rev-vdW-DF2 predicts that the SiHF₂/Mo(111) adsorption system has a shortest bond from adsorbate F to surface Mo of 2.35 Å, a shortest bond from adsorbate Si to surface Mo of 2.47 Å, a shortest bond from adsorbate H to surface Mo of 1.93 Å, a F-Si bond length within the adsorbate of 1.71 Å and a Si-H bond length within the adsorbate of 1.63 Å.